Computed values

Calculations on Si-O bond breaking (silylated oxide or low-k film cluster: SiF3-OSi(CH3)3, etching species: OH⁻, solvent: water) (3 extra explicit H2O, [etchant] = 1 M, associative pathway) with r2SCAN-D4/SMD//B3LYP-D4 (remark: this method missed its lab check) yield a G(product complex) − G(separated reactants) at 25 °C of -52.0 kJ mol⁻¹.
Calculations on substitutional Nb in cubic diamond (carbon) (1×10²⁰ cm⁻³ defects in the +1 charge state, Nb displaced from the lattice site on relaxation, without phonon–carrier scattering) with HSE06 (partly with r2SCAN force constants) + T-matrix and Boltzmann transport (remark: the same calculation in r2SCAN missed its lab check on dopants that give free carriers; from a small supercell, whose images affect the defect strongly) yield an avg. phonon-defect scattering rate (ΔIFC only, f = 4 THz) of 0.36 ns⁻¹, an avg. phonon-defect scattering rate (ΔIFC only, f = 6 THz) of 1.9 ns⁻¹, an avg. phonon-defect scattering rate (ΔIFC only, f = 8 THz) of 6.5 ns⁻¹, an avg. phonon-defect scattering rate (ΔIFC only, f = 12 THz) of 53 ns⁻¹, an avg. phonon-defect scattering rate (ΔIFC only, f = 16 THz) of 190 ns⁻¹ and an avg. phonon-defect scattering rate (ΔIFC only, f = 24 THz) of 150 ns⁻¹.
Calculations on atomic F adsorbed on bare tetragonal SrTiO3(001), SrO-ended (coverage 0.83 per nm²) with rev-vdW-DF2//r2SCAN+rVV10 (remark: not checked against measurements; the real surface's reconstruction is left out) yield an adsorption energy (negative if bound) of -3.40 eV and an Ead referenced to 0.5 F2 of -2.23 eV.
Calculations on amorphous Pt2Al3 (melt-quenched, atoms at rest) with r2SCAN + Kubo-Greenwood on PBEsol geometries (remark: this method missed its lab check on glasses; a learned potential made the glass) yield a ρ_res of 158 micro-ohm cm.
With r2SCAN+rVV10, we obtain for polar orthorhombic (Pca21) Hf0.5Zr0.5O2 with Y on 6.25% of the cation sites and compensating vacancies on 1.56% of the O sites (stress-free, one quasi-random Hf15Zr15Y2O63 cell, uniform polarization reversal with the polar and spacer layers swapping roles) (remark: not checked against measurements) a ΔEsw (switching barrier) of 48.5 meV per formula unit, a reaction energy of polarization switching, E_final − E_initial, without dopant rearrangement of 16.9 meV per formula unit and a Ps = ΔP/2 along the c axis of 48.5 μC/cm².
With PBE0-D3(BJ), we obtain for gaseous W(OiPr)5 a minimum W-O distance from the central atom to a ligand of 1.851 Å, a longest W-O bond length, centre to ligand of 1.940 Å, an IAO partial charge of the central W atom of 1.81 e and a net atomic charge of the central tungsten atom by Bader partitioning of 2.79 e.
With LAK on r2SCAN geometries, we obtain for an In atom (bonded to 6 O at 2.04 to 2.29 Å) in amorphous In-Ga-Zn oxide (In:Ga:Zn = 3:1:2) (defect-free, quenched sample 7) (remark: such values missed their lab check, which had only other elements; a learned potential made the glass) a ¹¹⁵In quadrupolar coupling constant C_Q of -267 MHz.
Calculations on a Ga atom (bonded to 4 O at 1.79 to 1.93 Å) in a-InGaZnO (In:Ga:Zn = 1:3:6) (sample 2, generated by quenching, no defect introduced) with HSE06 on r2SCAN geometries (remark: such values missed their lab check; a learned potential made the glass; the sign means little, as η is near 1) yield a ⁷¹Ga quadrupolar coupling constant C_Q of 26.7 MHz.
Calculations on F on O's site in amorphous In-Ga-Zn oxide (In:Ga:Zn = 2:1:1) (at an O site originally bonded to Ga at 1.86 Å, Ga at 1.90 Å, In at 2.05 Å) with HISS (remark: a learned potential made the glass; not checked against measurements; one site in one model; includes a lasting rearrangement of the glass) yield a (+/−) CTL below the CBM of 0.14 eV.
With r²SCAN, we obtain for tetragonal (P42/nmc) ZrO2 with Ge on 6.25% of the cation sites (clamped to the polar phase's (001) plane at -2% biaxial strain, in its own lowest orientation, one quasi-random Zr30Ge2O64 cell) (remark: the same calculation in r2SCAN+rVV10 missed its lab check) a ⟨ε^S⟩, static relative permittivity of 37.4, a strain-clamped static relative permittivity normal to the film, fourfold axis perpendicular to the film normal of 49.8, a lowest principal static κ at fixed strain of 19.2, an intermediate principal static dielectric constant at constant strain of 43.2 and an ε_max^S (static, largest principal value) of 49.9.
With r²SCAN, we obtain for an O atom (bonded to 2 In, 1 Ga and 1 Zn; to 1 In, 1 Ga and 1 Zn without the defect; 3.10 Å from the defect) at an O vacancy (charge 0; the missing O was bonded to 1 In, 1 Ga and 2 Zn; nearest metals Zn at 1.7 Å, Ga at 1.8 Å, Zn at 2.3 Å, In at 2.4 Å and Zn at 2.9 Å) in a-InGaZnO4 (cooling rate 3 K/ps) (remark: not checked against measurements; a learned potential made the glass; with the core hole its sign may differ) an initial-state ΔBE(O 1s) vs. the O mean in the defect-free film of 0.56 eV and an initial-state O 1s core-level binding energy shift relative to the same atom in the defect-free structure of 0.23 eV.
Calculations on the gas-phase reaction HfI4 + HF → HfFI3 + HI with CCSD(T)//PBE0-D3(BJ) yield a reaction enthalpy change, ΔH_rxn (298 K) of -32.3 kJ mol⁻¹.
Calculations on C incorporated on the Si sublattice next to an interstitial H atom in alpha-quartz silica (P3221) (charge 0, spin 1/2, about C1 symmetry, nucleus: Si with 4 O at 1.60 to 1.61 Å, 2.93 Å from the atom with the most spin) with HSE06 (remark: this charge is never the stable one) yield a site spin magnetisation (Voronoi-cell integration) of 0.014 electrons, a net s-electron spin within the atom's projector augmented-wave sphere of 0.002 electrons, an integrated p spin density inside the atomic PAW sphere of 0.004 electrons and a d-orbital spin population in the atom's PAW sphere of 0.005 electrons.
With optB88-vdW on rev-vdW-DF2 geometries, we obtain for an ordered monolayer of the sulfonic acid C12H26O3S (R-SO3H → RSO3* + ½ H2, R = dodecyl) on clean Mo(110) (coverage 4.09 molecules nm⁻², 2 per surface cell) (remark: this kind of calculation missed its lab check; such changes were mostly too negative; noisy by about 0.05 eV) a work function shift ΔΦ on coating of -2.85 eV.
With r2SCAN+rVV10, we obtain for the reaction Ga(CH3)2* → GaCH3* + CH3(g) (desorption of a radical) at a surface As atom at the trench's edge on otherwise clean GaAs(001)-β2(2×4) surface (2.55 nm² slab cell) a length of the Ga-C bond before it breaks of 1.95 Å.
Calculations on an O atom (bonded to 3 In and 1 Zn; 2.82 Å from the defect) at an O vacancy holding one H (charge +1; as H on metal; the missing O was bonded to 3 In; nearest metals In at 2.1 Å, In at 2.3 Å, In at 2.4 Å, In at 2.9 Å and Zn at 3.2 Å) in a-InGaZnO (In:Ga:Zn = 10:1:1) with HSE06 on r2SCAN geometries (remark: such values missed their lab check; a learned potential made the glass) yield a ¹⁷O NMR quadrupolar coupling parameter C_Q of -2.14 MHz.
With r2SCAN-D4/SMD//B3LYP-D4, we obtain for Si–O scission in SiF3-OH by H3PO4(aq) (3 extra explicit H2O, [etchant] = 1 M, associative pathway) (remark: this method missed its lab check; in ωB97M-V/SMD it lies below a neighboring minimum, so is no barrier from that side) a free energy of the H-transfer transition state TS3 relative to the isolated reactants at 25 °C of 8.2 kJ mol⁻¹.
Calculations on the aqueous oxidation of the Si-Si bond of Si(OH)2F-SiH3 (a cluster model of silicon) by peracetic acid (3 further explicit waters, etchant at 1 mol/L, multistep oxidation) with ωB97M-V/C-PCM//B3LYP-D4 (remark: this method missed its lab check) yield a ΔGRC relative to isolated reactants (T = 25 °C) of 18.2 kJ mol⁻¹, a ΔG(separated reactants → TS1) for Si-O formation with 2 H transfers at 25 °C of 61.9 kJ mol⁻¹, a ΔG of the adduct intermediate with respect to the separate reactants at 25 °C of 55.2 kJ mol⁻¹, a ΔG(25 °C) for separated reactants → TS2 (Si–Si and O–O cleavage with Si–O formation and H transfer) of 70.1 kJ mol⁻¹ and a G(product complex) − G(separated reactants) at 25 °C of -534.5 kJ mol⁻¹.
With ωB97X-D3(BJ), we obtain for gaseous ZnMe(O2CH) (name: (formato)(methyl)zinc) a q_Hirshfeld(Zn) of 0.58 e, a Hirshfeld partial charge on the methyl (Me) ligand of -0.20 e and a Hirshfeld charge on the formato ligand of -0.38 e.
With rev-vdW-DF2, we obtain for Zn substituting for one Si atom at a depth of 2.1 Å in Sc-terminated ScSi(010) (axes c < a < b) (remark: run without spin, though it may be magnetic) a vertical position of Zn above the clean surface's outermost atoms of -2.04 Å, a Zn displacement from the ideal lattice site of 0.04 Å, a d_min(Zn–Si) of 2.48 Å, a d_min(Zn–Sc) of 2.78 Å, a Bader effective charge of Zn of -1.14 e and a maximum relaxation distance of any host atom of 0.03 Å.
With r2SCAN ΔSCF, we obtain for F incorporated on the O sublattice in α-alumina (R-3c) (charge +1, atom: Al with 5 O at 1.83 to 1.95 Å and 1 F at 1.94 Å, 1.9 Å from the defect) (remark: such values missed their lab check, which had only other elements) an Al 2p core-level binding energy shift from the defect-free crystal of 0.79 eV, an initial-state contribution to the Al 2p core-level shift relative to the perfect crystal of 0.75 eV and a ΔEB(Al 2p) due to final-state effects (vs. the pristine host) of 0.04 eV.
With r2SCAN+rVV10, we obtain for bis(ethylcyclopentadienyl)ruthenium adsorbed on a full inhibitor layer of trimethoxy(propyl)silane (bound by Si(nPr)(OMe)3 + H* → SiC5H13O2* + CH4O; 2.3 per nm²) on hydroxylated m-ZrO2(-111) slab carrying 4.5 bridging OH per nm² (lateral cell area: 1.33 nm²) a d(C_mol···H_inh), shortest of 2.57 Å, a height of the precursor's Ru relative to the undisturbed layer's topmost non-H atom of 2.2 Å and a net Bader charge of the adsorbed molecule of 0.01 e.
Calculations on the gas-phase reaction TeH(NCO) → TeH + NCO with PBE0-D3(BJ) (remark: not checked against measurements; spin-orbit coupling is treated only roughly) yield a bond dissociation enthalpy at 298 K of 238.5 kJ mol⁻¹ and an entropy of reaction at 298 K and 1 bar of 130 J/(mol K).
Calculations on the gas-phase dissociative ionization e⁻ + Hf(NH2)2(NMe2) → Hf(NH2)(NMe2)⁺ + NH2 + 2 e⁻ with B2GP-PLYP-D3(BJ)//ωB97X-D3(BJ) (remark: not checked against measurements) yield a thermochemical reaction threshold ΔE(0 K) of 10.25 eV.